Calculated properties

Task: estimate the r²SCAN+rVV10 result for MeNH2 adsorbed on hydroxylated monoclinic ZrO2(-111), with 4.5 bridging OH per nm² (0.75 intact molecules per nm²) (remark: not checked against measurements; a bond of the surface opens).
Answer: adsorption energy E$_{ads}$ (negative = exothermic) -1.36 eV